Computed values

[LDA] NbTaSc₂O₈ in P2, 1/1 superlattice: mean distance from Nb to its 6 nearest neighbours = 1.981 Å
[PBEsol] YNbO₄ (yttrium niobate) in P2/c: mean distance from Nb to its 6 nearest neighbours = 2.023 Å
[PBE] Nb₄AsP₃ in Cm: mean distance from Nb to its 6 nearest neighbours = 2.567 Å
[PBEsol] NbVO4 in Pmn21, 2 + 2 superlattice: mean distance from Nb to its 6 nearest neighbours = 2.008 Å